First-principles data

DFT (r2SCAN) predicts that a neutral aluminum vacancy (12-fold site) in MgPtAl5 (space group P4/mmm) (28-atom cell) has a DOS within ~0.4 eV of E_F of 0.338 states/eV per atom.
BLYP gives a neutral magnesium vacancy (site 2 of 5) in Mg15Mn (space group P-6m2) (48-atom cell) a DOS within ~0.4 eV of E_F of 0.474 states/eV per atom, a degree of spin polarisation around E_F of -20.62 %, a total magnetic moment per cell of 10.92 μ_B and a maximum local spin moment of 3.540 μ_B.
hybrid DFT (HSE06) predicts that Ti4Ir4SiGe3 (space group Pm) (remark: doubtful: the cells may differ in a second way, such as a distortion that only some of them made, so their differences needn't come from the stated change) has a DOS within ~0.4 eV of E_F of 0.408 states/eV per atom and a TiIrSi–TiIrGe mixing energy (Pnma endmembers as reference) of -7.823 meV/atom.
DFT (r2SCAN) predicts that cadmium oxide (space group Fm-3m) (remark: doubtful: the average over energy may be far from the value at the Fermi level itself, and can even change the other way) has a DOS within ~0.4 eV of E_F of 0.237 states/eV per atom.